Calculated properties

| compound | symmetry | functional | result | expt. |
|---|---|---|---|---|
| KAgO | I4/mmm | DFT (r2SCAN) | density 4.11 g/cm³; energy above competing phases -59 meV/atom; cohesive energy 3.07 eV/atom | KAgO (tetragonal, I-4): density = 4.01 g/cm³ (directly measured density) |
| La2SiP | C2/m | DFT (r2SCAN) | density 4.78 g/cm³; energy above competing phases 112 meV/atom; cohesive energy 5.18 eV/atom; states at Fermi level 0.37 per eV per atom | - |
| Mo3S3Br | No. 148 | DFT (r2SCAN) | density 5.53 g/cm³; energy above competing phases 11 meV/atom; cohesive energy 4.68 eV/atom; states at Fermi level 0.63 per eV per atom | - |
| Ag2CuAsS4 | No. 82 | DFT (r2SCAN) | density 4.77 g/cm³; energy above competing phases 13 meV/atom; cohesive energy 3.23 eV/atom | - |
| RbSr(CO3)F | No. 187 | optB86b-vdW | density 3.61 g/cm³; energy above competing phases -8 meV/atom | - |
| YAlTe3 | No. 40 | r2SCAN+rVV10 | density 4.58 g/cm³; energy above competing phases 38 meV/atom; cohesive energy 4.19 eV/atom | - |
| KSbB2O6 | No. 9 | DFT (r2SCAN) | density 3.75 g/cm³; energy above competing phases -7 meV/atom; cohesive energy 5.50 eV/atom | - |
| sphalerite-type CdSe | - | DFT (r2SCAN) | density 5.51 g/cm³; energy above competing phases -415 meV/atom; cohesive energy 2.56 eV/atom | density = 5.66 g/cm³ (zinc blende); CdSe (P63mc): cohesive energy = 108.8 kcal/mol, or 2.359 eV per atom (atomization energy per formula unit) |